Calculated properties

η-carbide-type Ti3Cu3O | r²SCAN+rVV10 | formation energy -0.9 eV per atom
Ca2Ni2Ge [C2/c, monoclinic] | SevenNet-l3i5 (machine-learned potential) | formation energy -0.4 eV per atom
Y8RuCu2 [C2/m] | SG4 (remark: doubtful: it includes the strain energy of another functional's geometry) | formation energy -0.1 eV per atom
Ta2NbW5 [I4/mmm, tetragonal] | r²SCAN+SOC (remark: doubtful: it includes the strain energy of another functional's geometry) | formation energy -0.1 eV per atom
La4ZnAl2 [R-3m, rhombohedral] | r²SCAN+SOC | formation energy -0.3 eV per atom
Sc2SnN [R-3m] | SevenNet-l3i5 (machine-learned potential) | formation energy -1.4 eV per atom
HfAsP [P4/nmm, tetragonal] | HSE06 (remark: doubtful: it includes the strain energy of another functional's geometry) | formation energy -0.9 eV per atom
Ag3Cu2 [I4/mmm, tetragonal] | r²SCAN+D4 | formation energy 0.1 eV per atom
TiPt4S3Se7 [Cm, monoclinic] | r²SCAN+D3(BJ) | formation energy -0.6 eV per atom
Ca4FeNi2C5 [C2/m, monoclinic] | LDA (remark: not the ground state; doubtful: it includes the strain energy of another functional's geometry) | formation energy -0.1 eV per atom
BaNi2P2O8 [R-3] | r²SCAN | formation energy -2.4 eV per atom
La3GeS2 [Immm, orthorhombic] | PBEsol | formation energy -1.8 eV per atom